{"formula": "Si(100)-(2×1), with one Cl on each dimer atom", "case": "one impact of a neutral 15 eV Ar atom, incident along the normal, aimed at a point 0.1 Å from the highest Si atom, on a line that passes 0.75 Å from Cl 1.9 Å above the top and 0.10 Å from Si at the top, slab at 0 K", "xc": "r2SCAN meta-GGA", "remark": "not checked against measurements; one trajectory, not a mean", "lasting energy change (of the relaxed slab and whatever left it, at rest, over the untouched slab and the free projectile) [eV]": 4.55}
{"formula": "InGaZnO4 (amorphous)", "case": "O atom (of a hydroxyl; neighbours In at 2.12 Å (which has 6 O), In at 2.13 Å (6 O); H at 0.963 Å; 0.96 Å from the defect) at interstitial H (charge +1; as a hydroxyl; nearest metals In at 2.6 Å, In at 2.7 Å, Ga at 3.0 Å, Ga at 3.0 Å and Zn at 3.4 Å)", "xc": "HSE06 ΔSCF on r2SCAN geometries", "remark": "a learned potential made the glass; without the cell's charged background, about 0.2 eV higher per unit of positive charge", "core-level O 1s binding-energy shift (relative to its element's mean in the defect-free film) [eV]": 0.74}
{"formula": "elementary step MoOBr* + * → MoO* + Br* on Mo3Si(110) with Si termination", "xc": "RPBE//rev-vdW-DF2", "remark": "this method puts whole depositions too far uphill", "reaction energy (each species adsorbed separately) [eV]": 0.56}
{"formula": "gaseous PdF3⁺", "case": "singlet, cation of: palladium trifluoride", "xc": "PBE0-D3(BJ)//ωB97X-D3(BJ)", "remark": "a ground state's spin is unsure", "electronic energy of the triplet relative to the singlet [eV]": -0.28}
{"formula": "gas-phase reaction MnCp(CO)2(CNMe) → MnCp(CO)(CNMe) + CO", "case": "CNMe: methyl isocyanide", "xc": "a collision-limit estimate on CCSD(T)//PBE0-D3(BJ)", "remark": "not checked against measurements", "log10 of an upper bound on the high-pressure rate constant in s⁻¹ (200 °C)": -3.9, "log10 of an upper bound on the high-pressure rate constant in s⁻¹ (300 °C)": 0.2, "log10 of an upper bound on the high-pressure rate constant in s⁻¹ (400 °C)": 3.1}
{"formula": "amorphous In-Ga-Zn oxide (In:Ga:Zn = 1:3:2)", "case": "O atom (bonded to 3 Ga; 3.60 Å from the defect) at interstitial H (charge +1; as a hydroxyl; nearest metals Zn at 2.5 Å, In at 2.5 Å, Ga at 2.5 Å, Zn at 2.6 Å and In at 2.7 Å)", "xc": "r2SCAN meta-GGA", "remark": "such values missed their lab check; a learned potential made the glass", "quadrupole coupling C_Q of ¹⁷O [MHz]": 4.88, "field-gradient asymmetry η": 0.05}
{"formula": "the reaction CHNH* → CH* + NH* on Al-terminated RuAl(100)", "xc": "harmonic transition-state theory on RPBE//rev-vdW-DF2", "log10 of the forward rate constant in s⁻¹ (200 °C)": -2.2, "log10 of the forward rate constant in s⁻¹ (300 °C)": 0.5, "log10 of the forward rate constant in s⁻¹ (400 °C)": 2.4, "log10 of the backward rate constant in s⁻¹ (300 °C, per site at unit coverages)": 5.0}
{"formula": "N on O's site in amorphous Ga-Zn oxide (Ga:Zn = 5:1)", "case": "at an O site originally bonded to Ga at 1.80 Å, Ga at 1.83 Å, Zn at 2.03 Å, Fermi level at the conduction band minimum, against ½N2 and ½O2", "xc": "HSE06 (relaxed in HSE06)", "remark": "a learned potential made the glass; not checked against measurements, and a related check on crystals missed; one site in one model", "formation energy (charge +1) [eV]": 6.33, "formation energy (charge 0) [eV]": 4.92, "formation energy (charge -1) [eV]": 3.38}
{"formula": "α-gallia", "case": "substitutional H impurity at the O site (HO), charge +1, no free-carrier scattering, 1e20 defects/cm³, averaged over directions", "xc": "PBEsol (partly with r2SCAN force constants) + T-matrix and Boltzmann transport", "remark": "the same calculation in r2SCAN missed its lab check on dopants that give free carriers; the defect's scattering is probably a little low", "reduction of the lattice thermal conductivity at 300 K [%]": 6.5, "added thermal resistivity at 300 K [m K/kW]": 4.6}
{"formula": "unpassivated Ru(0001) surface", "case": "reaction SiH2Cl* → SiH2* + Cl* (further dissociation; following SiH2Cl2 → SiH2Cl* + Cl*; the grafted Si is bonded to three Ru of the surface), 1.01 nm² cell", "xc": "rev-vdW-DF2//r2SCAN+rVV10", "remark": "not checked against measurements; a ligand had already left the adsorbed group, unlike in the equation; the starting fragment isn't quite the equation's", "activation barrier [eV]": 0.15, "reverse barrier [eV]": 0.52}
{"formula": "interstitial H at the interfaces of SiO2 with both polar surfaces of 4H-SiC", "case": "1.5 Å into the amorphous SiO2 from interface 2, the C face, (000-1), of 4H-SiC against SiO2, bonded to 2 O at charge +1, bonded to 1 O at charge -1", "xc": "HSE06 hybrid DFT", "remark": "one site in one model; includes a wider rearrangement of the stack; the H stays a proton, with its electrons on the stack's own atoms; not converged with the cell's size; its depth differs with its charge; this method missed its lab check", "transition level above valence band of 4H-SiC (+1/-1) [eV]": 1.75, "transition level below conduction band of 4H-SiC (+1/-1) [eV]": 1.39, "transition level above valence band of amorphous SiO2 (+1/-1) [eV]": 4.04, "transition level below conduction band of amorphous SiO2 (+1/-1) [eV]": 3.44}
{"formula": "GaAl7N8", "sg": "Cm, #8", "case": "substitutional O impurity at the N site (ON), an ordered alloy, on the 4b site with 3 Al + 1 Ga neighbours at a mean 1.90 Å, with the pure elements as reservoirs", "xc": "r2SCAN with HSE06 band edges", "remark": "a lower state may be missing; not checked against measurements", "formation energy with Fermi level in mid gap [eV]": -2.29, "most stable charge with Fermi level in mid gap [e]": 1}
{"formula": "gaseous AlEt3(CO)", "xc": "PBE0-D3(BJ)", "shortest Al-C distance (centre to ligand) [Å]": 1.982, "longest Al-C distance (centre to ligand) [Å]": 2.194, "intrinsic atomic orbital charge on the central Al [e]": 0.92, "Bader charge on the central Al [e]": 2.31}
{"formula": "gas-phase reaction W(OEt)6 + H2O → W(OH)(OEt)5 + EtOH", "xc": "ωB97M(2)//PBE0-D3(BJ)", "remark": "not checked against measurements; the barrier from the reactants' complex may be much higher", "activation enthalpy at 298 K (one step, from separated reactants) [kJ/mol]": 60.5}
{"formula": "gas-phase reaction CHICO → CHCO + I", "xc": "a collision-limit estimate on PBE0-D3(BJ) with Lindemann falloff", "remark": "not checked against measurements", "log10 of an upper bound on the rate constant in s⁻¹ (300 °C, in 100 Pa of N2)": -7.7}
{"formula": "As-substituted 3C-SiC (F-43m, 0.926% of the Si sublattice, dopant concentration 4.5×10²⁰ cm⁻³)", "case": "periodic array of neutral dopants, at the undoped r2SCAN lattice", "xc": "r2SCAN meta-GGA", "remark": "not checked against measurements", "mean linear lattice strain if the cell were freed [%]": 0.027, "linear lattice strain per dopant density [Å³]": 0.60, "computed change in the band gap from the dopants' lattice strain alone [eV]": 0.001}
{"formula": "wurtzite-type ZnO(10-10), clean surface", "case": "top Zn atom (originally bonded to 3 O) carrying 2 Cl and 1 N2H4 (the surface has 2 H on its O atoms), 1.34 nm² cell", "xc": "r2SCAN+rVV10", "remark": "a state may be metastable", "Bader charge of the Zn atom [e]": 1.30, "total Bader charge of the ligands [e]": -1.15, "outward displacement of the Zn atom [Å]": 0.50, "length of the Zn atom's shortest bond to the surface [Å]": 1.94, "number of the Zn atom's remaining bonds to the surface": 2}
{"formula": "non-crystalline In–Ga–Zn oxide with [In]:[Ga]:[Zn] = 2:1:1", "case": "O atom (bonded to 2 In and 1 Ga; 2.60 Å from the defect) at an O vacancy holding one H (charge -1; as H on metal; the missing O was bonded to 1 In, 1 Ga and 2 Zn; nearest metals In at 1.8 Å, Zn at 2.0 Å, Zn at 2.3 Å, Ga at 2.7 Å and Ga at 3.5 Å)", "xc": "r2SCAN meta-GGA", "remark": "such values missed their lab check; a learned potential made the glass; it may ionize in a larger cell; metals trap two of the electrons, and in HSE06 such forms are almost never as stable as charge +1; the sign means little, as η is near 1", "quadrupole coupling C_Q of ¹⁷O [MHz]": -3.49, "field-gradient asymmetry η": 0.91}
{"formula": "silicon vacancy close to the Si(001)/Si3N4 interface", "case": "5.5 Å into the Si from interface 2, at a site bonded to 4 Si", "xc": "HSE06 hybrid DFT", "remark": "one site in one model; this method missed its lab check", "transition level above valence band of Si (0/-1) [eV]": 1.07, "transition level below conduction band of Si (0/-1) [eV]": 0.06, "transition level above valence band of amorphous Si3N4 (0/-1) [eV]": 2.47, "transition level below conduction band of amorphous Si3N4 (0/-1) [eV]": 1.98}
{"formula": "product complex for the gas-phase protonolysis reaction Rh(CH2CHCH2)(CO)2 + CH3OH → Rh(CH3O)(CO)2 + CH3CHCH2", "case": "singlet", "xc": "PW6B95-D3(BJ)//ωB97X-D3(BJ)", "remark": "not checked against measurements", "enthalpy at 298 K relative to the separated reactants [kJ/mol]": 8.9}
{"formula": "gas-phase dissociative ionization e⁻ + SnMe2(NH2) → SnMe(NH2) + CH3⁺ + 2 e⁻", "xc": "PBE0-D3(BJ)//ωB97X-D3(BJ)", "remark": "not checked against measurements", "thermochemical threshold energy at 0 K [eV]": 11.26}
{"formula": "non-crystalline In–Ga–Zn oxide with [In]:[Ga]:[Zn] = 3:1:2", "case": "O atom (bonded to 2 In and 1 Ga; 3.28 Å from the defect) at interstitial H (charge +1; as a hydroxyl; nearest metals Zn at 2.5 Å, In at 2.5 Å, Zn at 2.7 Å, In at 2.8 Å and Ga at 3.5 Å)", "xc": "r2SCAN meta-GGA", "remark": "not checked against measurements; a learned potential made the glass; includes a lasting rearrangement of the glass; without the cell's charged background, about 0.2 eV higher per unit of positive charge; with the core hole its sign may differ", "initial-state O 1s binding-energy shift (relative to its element's mean in the defect-free film) [eV]": 0.31, "initial-state O 1s binding-energy shift (relative to the same atom without the defect) [eV]": 0.16}
{"formula": "gaseous RhH2Cl", "case": "name: chlorodihydridorhodium", "xc": "ωB97M-V//ωB97X-D3(BJ)", "remark": "not checked against measurements; a species has a lower, rearranged form; a ground state's spin is unsure", "adiabatic ionization energy (the cation is rearranged) [eV]": 9.19}
{"formula": "amorphous In-Ga-Zn oxide (In:Ga:Zn = 2:3:1)", "case": "O atom (neighbours Ga at 1.83 Å (which has 4 O), Zn at 1.93 Å (5 O), In at 2.09 Å (4 O); 3.13 Å from the defect) at an O vacancy (charge +1; the missing O was bonded to 3 In; nearest metals In at 2.0 Å, In at 2.1 Å, In at 2.5 Å, Zn at 3.4 Å and Ga at 3.5 Å)", "xc": "LAK on r2SCAN geometries", "remark": "not checked against measurements; a learned potential made the glass; this form is never the stable one in HSE06", "isotropic ¹⁷O hyperfine coupling [MHz]": -40.4, "principal ¹⁷O hyperfine value (smallest in size) [MHz]": -30.6, "principal ¹⁷O hyperfine value (middle in size) [MHz]": -30.7, "principal ¹⁷O hyperfine value (largest in size) [MHz]": -59.8}
{"formula": "gaseous NCCHO", "case": "10 Pa in 100 Pa of N2", "xc": "unimolecular rate theory on ωB97M-V//PBE0-D3(BJ)", "remark": "this method missed its lab check on main-group rates; faster routes may be missing", "log10 of the total one-step unimolecular decomposition rate in s⁻¹ (100 °C)": -24.1, "log10 of the total one-step unimolecular decomposition rate in s⁻¹ (200 °C)": -16.4, "log10 of the total one-step unimolecular decomposition rate in s⁻¹ (300 °C)": -11.4, "log10 of the total one-step unimolecular decomposition rate in s⁻¹ (400 °C)": -7.9, "temperature at which the total one-step unimolecular decomposition rate reaches 0.01 s⁻¹ [°C]": 700}
{"formula": "m-hafnium dioxide", "case": "substitutional Si impurity at the Hf site adjacent to a vacancy on the O sublattice (SiHf–VO), charge +1, spin 1/2, on the O site with 3 Hf at a mean 2.08 Å, about C1 symmetry, nucleus: Hf with 7 O at 2.02 to 2.36 Å, 3.46 Å from the atom with the most spin", "xc": "HSE06 hybrid DFT", "remark": "hardly checked against measurements for such a metal; this charge is never the stable one; the orbital term is left out, and may be large; the isotropic part lacks core polarization", "principal ¹⁷⁷Hf hyperfine value (smallest in size) [MHz]": 10.7, "principal ¹⁷⁷Hf hyperfine value (middle in size) [MHz]": 11.1, "principal ¹⁷⁷Hf hyperfine value (largest in size) [MHz]": 11.8}
{"formula": "B2 nickel monoaluminide", "sg": "Pm-3m, #221", "case": "substitutional P impurity at the Ni site (PNi)", "xc": "r2SCAN meta-GGA", "remark": "not checked against measurements", "relaxation volume [Å³]": 5.0, "slope of the formation energy with tensile biaxial strain in the (001) plane [meV/%]": -40, "slope of the formation energy with tensile strain under uniaxial stress along [100] [meV/%]": -12}
{"formula": "β-Si3N4", "sg": "P63/m", "case": "interstitial Rh, in its lowest form at each charge", "xc": "HSE06 hybrid DFT", "remark": "the supercell may bias an open shell's anisotropy; it may have changed its form; not checked against measurements", "transition level above the valence band top at -1% strain under uniaxial stress along [100] in the most favourable orientation (0/-1) [eV]": 3.871}
{"formula": "bare Mo(110)", "case": "reaction PhNMe2 → C8H10N* + H* (by C-H scission; PhNMe2 = N,N-dimethylaniline), 1.12 nm² cell, gas at 10 Pa", "xc": "transition-state theory on r2SCAN+rVV10", "remark": "this method missed its lab check on sticking probabilities", "log10 of the net rate per site in s⁻¹, ignoring competing reactions (150 °C)": 4.3, "log10 of the net rate per site in s⁻¹, ignoring competing reactions (250 °C)": 4.3, "log10 of the net rate per site in s⁻¹, ignoring competing reactions (350 °C)": 4.3, "log10 of the net rate per site in s⁻¹, ignoring competing reactions (450 °C)": 4.3}
{"formula": "wurtzite-structure Al0.75Sc0.25N with 8.33% of its cation sites occupied by Ga", "case": "(0001) film at +3% biaxial strain, one quasi-random Al32Sc12Ga4N48 cell, uniform polarization reversal through the layered hexagonal structure", "xc": "r2SCAN+rVV10", "spontaneous polarization (half the charge switched along c) [μC/cm²]": 98.7, "mean travel of the anions relative to the cations [Å]": 0.918, "effective charge of an anion over its travel [e]": -3.11}
{"formula": "orthorhombic germanium monoselenide", "case": "substitutional La impurity at the Ge site (LaGe)", "xc": "r2SCAN+rVV10", "distance from the La atom to its nearest neighbour, Se (charge +1) [Å]": 2.99, "displacement of the La atom from the lattice site (charge +1) [Å]": 0.64}
{"formula": "Se-site H in free-standing 1T-HfSe2 single layer", "xc": "r2SCAN+rVV10", "remark": "depends on the cell's size; not checked against measurements", "formation energy when neutral (from H2 gas and solid Se) [eV]": 2.46}